amorphous InGaZnO4 with a low mass density of 5.53 g cm⁻³, O atom (neighbours Ga at 1.88 Å (which has 4 O), Ga at 1.98 Å (4 O), In at 2.04 Å (5 O)), melt-quench model no. 6, without defects, 1 eV smearing, energy calibration from the experimental ZnO peak position | r²SCAN with half a core hole (remark: not checked against measurements; a learned potential made the glass) | X-ray absorption cross-section σ at O K-edge peak 1 of 3 1.06 Mb | X-ray absorption cross-section σ at the 2nd of 3 O K-edge peaks 1.02 Mb | O K-edge XANES peak cross-section (peak 3 of 3) 0.50 Mb
non-crystalline In-Zn oxide of metal composition In:Zn = 5:1, O atom (neighbours In at 2.11 Å (which has 5 O), In at 2.25 Å (6 O), In at 2.30 Å (5 O), In at 2.34 Å (6 O); 2.25 Å from the defect) at an O vacancy (charge +2; the missing O was bonded to 4 In; nearest metals In at 2.3 Å, In at 2.7 Å, In at 2.7 Å, In at 2.8 Å and In at 3.4 Å), smeared by 1 eV, energy axis anchored to the peak position measured for ZnO | LAK with a full core hole on r²SCAN geometries (remark: not checked against measurements; a learned potential made the glass) | X-ray absorption cross-section σ at O K-edge peak 1 of 2 1.34 Mb | X-ray absorption cross-section σ at the 2nd of 2 O K-edge peaks 0.71 Mb
non-crystalline In-Zn oxide of metal composition In:Zn = 2:1, O atom (neighbours Zn at 2.04 Å (which has 4 O), In at 2.14 Å (6 O), In at 2.15 Å (5 O), In at 2.17 Å (5 O)), melt-quench model no. 5, without defects, 1 eV smearing, energy calibration from the experimental ZnO peak position | r²SCAN with half a core hole (remark: not checked against measurements; a learned potential made the glass) | X-ray absorption cross-section σ at O K-edge peak 1 of 4 0.91 Mb | X-ray absorption cross-section σ at the 2nd of 4 O K-edge peaks 0.76 Mb | O K-edge XANES peak cross-section (peak 3 of 4) 0.90 Mb | O K-edge absorption cross section at the 4th of 4 peaks 0.44 Mb
amorphous In-Ga-Zn-O (In:Ga:Zn = 2:3:1), O atom (neighbours Ga at 1.83 Å (which has 5 O), Ga at 1.96 Å (5 O), In at 2.26 Å (5 O)), lower-energy rearrangement of defect-free quenched sample 1, with a broadening of 1 eV, photon energies calibrated to the peak measured for ZnO | r²SCAN with a full core hole (remark: not checked against measurements; a learned potential made the glass) | X-ray absorption cross-section σ at O K-edge peak 1 of 2 1.01 Mb | X-ray absorption cross-section σ at the 2nd of 2 O K-edge peaks 1.28 Mb
non-crystalline In-Ga oxide of metal composition In:Ga = 2:1, O atom (neighbours Ga at 1.93 Å (which has 6 O), Ga at 2.02 Å (5 O), In at 2.22 Å (6 O), In at 2.23 Å (6 O); 3.0 Å from the defect) at an O vacancy (charge +2; the missing O was bonded to 2 In and 1 Ga; nearest metals Ga at 2.0 Å, In at 2.2 Å, In at 2.6 Å, In at 3.0 Å and Ga at 3.4 Å), smeared by 1 eV, energy axis anchored to the peak position measured for ZnO | r²SCAN with a full core hole (remark: not checked against measurements; a learned potential made the glass) | X-ray absorption cross-section σ at O K-edge peak 1 of 3 0.75 Mb | X-ray absorption cross-section σ at the 2nd of 3 O K-edge peaks 0.78 Mb | O K-edge XANES peak cross-section (peak 3 of 3) 1.14 Mb
amorphous In-Ga-Zn-O (In:Ga:Zn = 3:2:1), O atom (neighbours Ga at 1.86 Å (which has 4 O), Ga at 1.94 Å (5 O), Zn at 2.05 Å (5 O), In at 2.36 Å (6 O); 2.26 Å from the defect) at an O vacancy (charge +2; the missing O was bonded to 1 In, 2 Ga and 1 Zn; nearest metals In at 2.3 Å, Ga at 2.3 Å, Ga at 2.4 Å, Zn at 2.9 Å and Ga at 3.0 Å), smeared by 1 eV, energy axis anchored to the peak position measured for ZnO | r²SCAN with half a core hole (remark: not checked against measurements; a learned potential made the glass) | X-ray absorption cross-section σ at O K-edge peak 1 of 3 1.22 Mb | X-ray absorption cross-section σ at the 2nd of 3 O K-edge peaks 0.91 Mb | O K-edge XANES peak cross-section (peak 3 of 3) 1.00 Mb
amorphous In-Ga-Zn oxide (In:Ga:Zn = 2:1:3), O atom (neighbours Ga at 1.85 Å (which has 4 O), Ga at 1.86 Å (5 O), Zn at 1.91 Å (4 O)), defect-free, quenched sample 1, 1 eV broadening, energy scale calibrated to ZnO's measured peak | r²SCAN with a full core hole (remark: not checked against measurements; a learned potential made the glass) | X-ray absorption cross-section σ at O K-edge peak 1 of 4 1.27 Mb | X-ray absorption cross-section σ at the 2nd of 4 O K-edge peaks 0.77 Mb | O K-edge XANES peak cross-section (peak 3 of 4) 0.65 Mb | O K-edge absorption cross section at the 4th of 4 peaks 0.46 Mb
non-crystalline In-Zn oxide of metal composition In:Zn = 1:5, O atom (of a hydroxyl; neighbours Zn at 2.02 Å (which has 4 O), Zn at 2.04 Å (4 O), Zn at 2.20 Å (5 O); H at 0.972 Å; 0.97 Å from the defect) at interstitial H (charge +1; as a hydroxyl; nearest metals Zn at 2.4 Å, Zn at 2.4 Å, Zn at 2.6 Å, Zn at 2.7 Å and Zn at 2.7 Å), smeared by 1 eV, energy axis anchored to the peak position measured for ZnO | r²SCAN with a full core hole (remark: not checked against measurements; a learned potential made the glass) | O K-edge XANES peak cross-section (only peak) 1.50 Mb
amorphous In-Ga oxide (In:Ga = 1:2), O atom (neighbours Ga at 1.88 Å (which has 4 O), Ga at 2.01 Å (5 O), In at 2.16 Å (5 O), In at 2.45 Å (5 O); 1.63 Å from the defect) at an O vacancy (charge +2; the missing O was bonded to 2 In and 1 Ga; nearest metals In at 2.1 Å, Ga at 2.2 Å, In at 2.5 Å, In at 2.9 Å and In at 3.1 Å), 1 eV broadening, energy scale calibrated to ZnO's measured peak | r²SCAN with half a core hole (remark: not checked against measurements; a learned potential made the glass; includes a lasting rearrangement of the glass) | O K-edge XANES peak cross-section (only peak) 1.31 Mb
non-crystalline In-Ga oxide of metal composition In:Ga = 3:1, O atom (neighbours Ga at 1.94 Å (which has 5 O), In at 2.05 Å (6 O), In at 2.09 Å (6 O)), melt-quench model no. 7, without defects, 1 eV smearing, energy calibration from the experimental ZnO peak position | r²SCAN with half a core hole (remark: not checked against measurements; a learned potential made the glass) | X-ray absorption cross-section σ at O K-edge peak 1 of 3 0.98 Mb | X-ray absorption cross-section σ at the 2nd of 3 O K-edge peaks 0.69 Mb | O K-edge XANES peak cross-section (peak 3 of 3) 1.33 Mb
amorphous Ga-Zn oxide (Ga:Zn = 1:2), O atom (neighbours Ga at 1.83 Å (which has 4 O), Zn at 1.94 Å (4 O), Zn at 2.01 Å (4 O)), defect-free, quenched sample 6, 1 eV broadening, energy scale calibrated to ZnO's measured peak | r²SCAN with half a core hole (remark: not checked against measurements; a learned potential made the glass) | X-ray absorption cross-section σ at O K-edge peak 1 of 3 0.97 Mb | X-ray absorption cross-section σ at the 2nd of 3 O K-edge peaks 1.05 Mb | O K-edge XANES peak cross-section (peak 3 of 3) 0.64 Mb
amorphous In-Ga-Zn oxide (In:Ga:Zn = 2:1:1), O atom (neighbours Ga at 1.83 Å (which has 4 O), Zn at 2.04 Å (4 O), In at 2.13 Å (5 O), Zn at 2.32 Å (4 O); 2.01 Å from the defect) at an O vacancy (charge +2; the missing O was bonded to 1 In, 1 Ga and 2 Zn; nearest metals Zn at 1.9 Å, In at 2.4 Å, Zn at 2.8 Å, Ga at 2.8 Å and Ga at 3.6 Å), 1 eV broadening, energy scale calibrated to ZnO's measured peak | r²SCAN with half a core hole (remark: not checked against measurements; a learned potential made the glass; includes a lasting rearrangement of the glass) | X-ray absorption cross-section σ at O K-edge peak 1 of 3 1.46 Mb | X-ray absorption cross-section σ at the 2nd of 3 O K-edge peaks 0.93 Mb | O K-edge XANES peak cross-section (peak 3 of 3) 0.42 Mb
amorphous In-Ga-Zn-O (In:Ga:Zn = 10:1:1), O atom (neighbours In at 2.02 Å (which has 5 O), In at 2.08 Å (5 O), In at 2.12 Å (6 O)), melt-quench model no. 7, without defects, 1 eV smearing, energy calibration from the experimental ZnO peak position | r²SCAN with a full core hole (remark: not checked against measurements; a learned potential made the glass) | X-ray absorption cross-section σ at O K-edge peak 1 of 3 0.79 Mb | X-ray absorption cross-section σ at the 2nd of 3 O K-edge peaks 0.93 Mb | O K-edge XANES peak cross-section (peak 3 of 3) 0.71 Mb
non-crystalline Ga-Zn oxide of metal composition Ga:Zn = 2:1, O atom (neighbours Ga at 1.83 Å (which has 5 O), Zn at 1.84 Å (4 O), Zn at 1.97 Å (4 O)), lower-energy rearrangement of defect-free quenched sample 8, with a broadening of 1 eV, photon energies calibrated to the peak measured for ZnO | r²SCAN with half a core hole (remark: not checked against measurements; a learned potential made the glass) | X-ray absorption cross-section σ at O K-edge peak 1 of 2 1.10 Mb | X-ray absorption cross-section σ at the 2nd of 2 O K-edge peaks 0.60 Mb
amorphous In-Ga-Zn-O (In:Ga:Zn = 1:4:1), O atom (neighbours Ga at 1.91 Å (which has 5 O), Ga at 1.97 Å (5 O), In at 2.12 Å (6 O)), melt-quench model no. 8, without defects, 1 eV smearing, energy calibration from the experimental ZnO peak position | r²SCAN with a full core hole (remark: not checked against measurements; a learned potential made the glass) | X-ray absorption cross-section σ at O K-edge peak 1 of 4 1.35 Mb | X-ray absorption cross-section σ at the 2nd of 4 O K-edge peaks 0.61 Mb | O K-edge XANES peak cross-section (peak 3 of 4) 0.61 Mb | O K-edge absorption cross section at the 4th of 4 peaks 0.45 Mb
amorphous Ga-Zn oxide (Ga:Zn = 5:1), O atom (neighbours Ga at 1.82 Å (which has 4 O), Ga at 1.85 Å (4 O), Zn at 2.05 Å (5 O)), defect-free, quenched sample 2, 1 eV broadening, energy scale calibrated to ZnO's measured peak | r²SCAN with a full core hole (remark: not checked against measurements; a learned potential made the glass) | X-ray absorption cross-section σ at O K-edge peak 1 of 2 1.36 Mb | X-ray absorption cross-section σ at the 2nd of 2 O K-edge peaks 0.42 Mb
non-crystalline In-Ga oxide of metal composition In:Ga = 1:5, O atom (neighbours Ga at 1.84 Å (which has 4 O), Ga at 1.87 Å (5 O), In at 2.39 Å (6 O)), melt-quench model no. 2, without defects, 1 eV smearing, energy calibration from the experimental ZnO peak position | LAK with a full core hole on r²SCAN geometries (remark: not checked against measurements; a learned potential made the glass) | X-ray absorption cross-section σ at O K-edge peak 1 of 2 1.10 Mb | X-ray absorption cross-section σ at the 2nd of 2 O K-edge peaks 0.99 Mb
amorphous In-Ga-Zn-O (In:Ga:Zn = 1:2:1), O atom (neighbours Ga at 1.83 Å (which has 4 O), Zn at 1.89 Å (4 O), In at 2.08 Å (5 O)), melt-quench model no. 6, without defects, 1 eV smearing, energy calibration from the experimental ZnO peak position | r²SCAN with a full core hole (remark: not checked against measurements; a learned potential made the glass) | X-ray absorption cross-section σ at O K-edge peak 1 of 2 0.80 Mb | X-ray absorption cross-section σ at the 2nd of 2 O K-edge peaks 1.03 Mb
amorphous In-Ga-Zn-O (In:Ga:Zn = 4:2:3), O atom (neighbours Ga at 1.87 Å (which has 4 O), Zn at 2.07 Å (5 O), In at 2.12 Å (6 O), In at 2.30 Å (6 O)), melt-quench model no. 6, without defects, 1 eV smearing, energy calibration from the experimental ZnO peak position | r²SCAN with half a core hole (remark: not checked against measurements; a learned potential made the glass) | X-ray absorption cross-section σ at O K-edge peak 1 of 3 1.02 Mb | X-ray absorption cross-section σ at the 2nd of 3 O K-edge peaks 1.04 Mb | O K-edge XANES peak cross-section (peak 3 of 3) 0.44 Mb
non-crystalline In-Ga oxide of metal composition In:Ga = 1:1, O atom (neighbours In at 2.03 Å (which has 5 O), In at 2.09 Å (6 O), In at 2.12 Å (5 O)), melt-quench model no. 5, without defects, 1 eV smearing, energy calibration from the experimental ZnO peak position | r²SCAN with a full core hole (remark: not checked against measurements; a learned potential made the glass) | X-ray absorption cross-section σ at O K-edge peak 1 of 5 0.92 Mb | X-ray absorption cross-section σ at the 2nd of 5 O K-edge peaks 0.76 Mb | O K-edge XANES peak cross-section (peak 3 of 5) 0.59 Mb | O K-edge absorption cross section at the 4th of 5 peaks 0.37 Mb | O K-edge absorption cross section at the 5th of 5 peaks 0.41 Mb
non-crystalline Ga-Zn oxide of metal composition Ga:Zn = 1:1, O atom (neighbours Ga at 1.82 Å (which has 4 O), Zn at 1.89 Å (4 O), Zn at 1.96 Å (4 O)), melt-quench model no. 4, without defects, 1 eV smearing, energy calibration from the experimental ZnO peak position | r²SCAN with a full core hole (remark: not checked against measurements; a learned potential made the glass) | X-ray absorption cross-section σ at O K-edge peak 1 of 4 0.98 Mb | X-ray absorption cross-section σ at the 2nd of 4 O K-edge peaks 0.99 Mb | O K-edge XANES peak cross-section (peak 3 of 4) 0.40 Mb | O K-edge absorption cross section at the 4th of 4 peaks 0.46 Mb
non-crystalline In-Zn oxide of metal composition In:Zn = 1:1, O atom (neighbours Zn at 1.92 Å (which has 4 O), In at 2.10 Å (5 O), In at 2.25 Å (7 O)), melt-quench model no. 7, without defects, 1 eV smearing, energy calibration from the experimental ZnO peak position | r²SCAN with a full core hole (remark: not checked against measurements; a learned potential made the glass) | X-ray absorption cross-section σ at O K-edge peak 1 of 4 1.03 Mb | X-ray absorption cross-section σ at the 2nd of 4 O K-edge peaks 0.64 Mb | O K-edge XANES peak cross-section (peak 3 of 4) 0.61 Mb | O K-edge absorption cross section at the 4th of 4 peaks 0.46 Mb
non-crystalline Ga-Zn oxide of metal composition Ga:Zn = 1:5, O atom (neighbours Ga at 1.88 Å (which has 4 O), Zn at 1.96 Å (4 O), Zn at 2.09 Å (4 O), Zn at 2.18 Å (4 O); 2.66 Å from the defect) at an O vacancy (charge +2; the missing O was bonded to 1 Ga and 2 Zn; nearest metals Zn at 2.3 Å, Zn at 2.6 Å, Zn at 2.7 Å, Zn at 2.7 Å and Ga at 3.1 Å), smeared by 1 eV, energy axis anchored to the peak position measured for ZnO | r²SCAN with a full core hole (remark: not checked against measurements; a learned potential made the glass; includes a lasting rearrangement of the glass) | X-ray absorption cross-section σ at O K-edge peak 1 of 3 1.06 Mb | X-ray absorption cross-section σ at the 2nd of 3 O K-edge peaks 0.88 Mb | O K-edge XANES peak cross-section (peak 3 of 3) 0.57 Mb
amorphous In-Ga-Zn-O (In:Ga:Zn = 4:1:1), O atom (neighbours Zn at 1.90 Å (which has 3 O), In at 2.11 Å (5 O), In at 2.14 Å (6 O), In at 2.46 Å (6 O); 2.28 Å from the defect) at an O vacancy (charge +2; the missing O was bonded to 2 In and 1 Zn; nearest metals In at 2.3 Å, Zn at 2.4 Å, In at 2.6 Å, Zn at 2.9 Å and In at 3.1 Å), smeared by 1 eV, energy axis anchored to the peak position measured for ZnO | LAK with a full core hole on r²SCAN geometries (remark: not checked against measurements; a learned potential made the glass) | X-ray absorption cross-section σ at O K-edge peak 1 of 3 0.85 Mb | X-ray absorption cross-section σ at the 2nd of 3 O K-edge peaks 0.83 Mb | O K-edge XANES peak cross-section (peak 3 of 3) 0.36 Mb